Calculated properties

Rb2KGaF6 (R3) by r²SCAN => volumetric mass density 3.68 g/cm3, formation energy ΔE<sub>cp</sub> relative to the most competing phases 36 meV/atom, atomization energy per atom 4.06 eV/atom
K2CrReO6 (Fm-3m) by HSE06 => volumetric mass density 5.92 g/cm3
PbMn7O12 (Im-3) by r²SCAN => volumetric mass density 6.38 g/cm3, atomization energy per atom 4.96 eV/atom, total density of states (TDOS) at E<sub>F</sub> 0.131 per eV per atom
K<sub>4</sub>HgP<sub>2</sub> (No. 166) by PBE => volumetric mass density 2.71 g/cm3, formation energy ΔE<sub>cp</sub> relative to the most competing phases -51 meV/atom, atomization energy per atom 1.91 eV/atom
Li4FePd5 (P4/mmm) by r²SCAN => volumetric mass density 7.75 g/cm3, formation energy ΔE<sub>cp</sub> relative to the most competing phases 37 meV/atom, atomization energy per atom 3.48 eV/atom, total density of states (TDOS) at E<sub>F</sub> 0.35 per eV per atom
YPt<sub>2</sub> (No. 227) by PBE => volumetric mass density 13.97 g/cm3, formation energy ΔE<sub>cp</sub> relative to the most competing phases -3 meV/atom, atomization energy per atom 6.18 eV/atom, total density of states (TDOS) at E<sub>F</sub> 0.54 per eV per atom
MgZrSi (No. 129) by r²SCAN => volumetric mass density 4.29 g/cm3, formation energy ΔE<sub>cp</sub> relative to the most competing phases 142 meV/atom, atomization energy per atom 4.53 eV/atom, total density of states (TDOS) at E<sub>F</sub> 0.37 per eV per atom
Hf<sub>5</sub>AlSn<sub>2</sub> (No. 140) by r²SCAN => volumetric mass density 11.44 g/cm3, formation energy ΔE<sub>cp</sub> relative to the most competing phases -27 meV/atom, atomization energy per atom 5.69 eV/atom, total density of states (TDOS) at E<sub>F</sub> 0.83 per eV per atom
ScHO (No. 216) by r2SCAN+rVV10 => volumetric mass density 3.54 g/cm3, formation energy ΔE<sub>cp</sub> relative to the most competing phases 24 meV/atom, atomization energy per atom 5.56 eV/atom
Na<sub>2</sub>Mn<sub>2</sub>MoN<sub>4</sub> (No. 121) by r²SCAN => volumetric mass density 3.55 g/cm3, formation energy ΔE<sub>cp</sub> relative to the most competing phases 162 meV/atom, atomization energy per atom 4.12 eV/atom
FePtGe<sub>2</sub> (No. 31) by r²SCAN => volumetric mass density 10.67 g/cm3, atomization energy per atom 4.72 eV/atom, total density of states (TDOS) at E<sub>F</sub> 0.439 per eV per atom
pyroxene LiGe<sub>2</sub>VO<sub>6</sub> by r2SCAN+U => volumetric mass density 4.49 g/cm3, formation energy ΔE<sub>cp</sub> relative to the most competing phases -8 meV/atom
Li<sub>2</sub>S<sub>2</sub> (No. 62) by r²SCAN => volumetric mass density 1.63 g/cm3, atomization energy per atom 3.32 eV/atom
Ti<sub>6</sub>IrGe (No. 210) by r²SCAN => volumetric mass density 7.24 g/cm3, formation energy ΔE<sub>cp</sub> relative to the most competing phases -18 meV/atom, atomization energy per atom 5.46 eV/atom, total density of states (TDOS) at E<sub>F</sub> 0.90 per eV per atom
trirutile-type MnSb<sub>2</sub>O<sub>6</sub> by r²SCAN => volumetric mass density 6.23 g/cm3, formation energy ΔE<sub>cp</sub> relative to the most competing phases 14 meV/atom, atomization energy per atom 4.50 eV/atom, total density of states (TDOS) at E<sub>F</sub> 0.12 per eV per atom
RbPdBr<sub>3</sub> (No. 221) by r²SCAN => volumetric mass density 5.03 g/cm3, formation energy ΔE<sub>cp</sub> relative to the most competing phases 11 meV/atom, atomization energy per atom 2.84 eV/atom, total density of states (TDOS) at E<sub>F</sub> 0.24 per eV per atom